DFT results

Sn2HfBa3O9 [P4/mmm, tetragonal] / mBJ / calculated band-gap energy 3.03 eV
Ga3LuO6 [Cm, monoclinic], +1.2% (010) biaxial strain / PBE / energy relative to the unstrained structure 2.708 meV/atom / mean in-plane normal stress in the tension-positive convention 3.225 GPa
NiPd2IrGe2 [P-4m2, tetragonal] / PBE / cell parameter a 3.728 angstrom / unit cell dimension c 6.431 angstrom / calculated density 11.32 g/cc / mean nearest-neighbour distance 2.453 angstrom / smallest first-neighbour distance of germanium 2.452 angstrom / first-shell Ge bond distance (max.) 2.751 angstrom
thortveitite-type Mg2As2O7 / HSE06@PBE / calculated min. direct gap 4.928 eV